hexagonal AsPtSr (space group P6_3/mmc, hexagonal) | r2SCAN (remark: doubtful: it includes the strain energy of another functional's geometry) | E_form -1.14 eV atom⁻¹
TiMoSe4 (space group P-6m2) | LDA | N(E) within ~0.4 eV of E_F 0.314 states/eV per atom
orthorhombic GeMoSi (space group Cmcm, orthorhombic) | PET-OMat-S (machine-learned potential) | Debye temperature from elastic constants 581.3 K
Se2SnZn, atomically thin sheet | PBE+D3(BJ) | calculated bandgap 1.34 eV